DFT results

## Co3PtCu2 intermetallic (P-3m1)
r2SCAN meta-GGA results
density: 11.62 g cm⁻³
formation energy ΔEcp relative to the most competing phases: 44 meV per atom
E_coh: 4.66 eV atom⁻¹
DOS at EF: 0.47 per eV per atom

## K2UW2O10 (potassium uranium tungsten oxide) (Pnma), (011)-oriented surface
r2SCAN meta-GGA results
surface formation energy: 0.44 J m-2

## PbBiTe4 (lead bismuth telluride) (P-3m1)
r²SCAN+rVV10 results
atomic volume: 34.2 Å3/atom

## W3S7Br4 (P21/m)
HSE06+D3 results
net magnetic moment μ: 0.00 Bohr magnetons per atom